Simulation summary

monoclinic HfO2 [#14], Ti_{Hf}-Mg_{Hf} associate, charge -1, spin 1/2, about C1 symmetry, nucleus: Hf with 7 O at 2.05 to 2.23 Å, 2.23 Å from the atom with the most spin / r2SCAN on HSE06 geometries (remark: this charge is never the stable one) / Voronoi spin population of the atom: -0.012 electrons
4H-SiC, pair made of vanadium substituting for silicon and antisite silicon on the carbon sublattice, 4H polytype, charge +2, spin 1/2, on the hexagonal site of C and the hexagonal site of Si, about Cs symmetry, nucleus: Si with 4 C at 1.88 to 1.90 Å, 3.59 Å from the atom with the most spin, mean of 2 alike / PBEsol on HSE06 geometries / Voronoi spin population of the atom: 0.007 electrons